{"compound": "3C-SiC", "space_group": "F-43m", "system": "La on C's site, charge +3, La relaxed off the site, no free-carrier scattering, 1e20 defects/cm³", "method": "HSE06 (partly with r²SCAN force constants) + T-matrix and Boltzmann transport", "remark": "the same calculation in r2SCAN missed its lab check on dopants that give free carriers; the defect's scattering is probably a little low; may not be converged in the phonon mesh; from a small supercell, whose images affect the defect strongly", "lattice thermal conductivity at 300 K (free paths limited by boundaries to 20 nm) [W/(m K)]": 24.9, "lattice thermal conductivity at 300 K (free paths limited by boundaries to 100 nm) [W/(m K)]": 45.3, "lattice thermal conductivity at 300 K (free paths limited by boundaries to 1000 nm) [W/(m K)]": 63.2}